First-principles data

r2SCAN gives Sn2InAu in R3m, #160 a D(E) averaged from about 0.2 eV below to about 0.2 eV above E_F of 0.386 states/eV per atom and a ⟨v_F⟩ of 9.572 10⁵ m/s.
HSE06 gives YAsS in Pnma, #62 a calculated widest DOS gap near the Fermi level E_F of 0.287 eV and a calculated electronic gap between occupied and empty levels of 0.287 eV.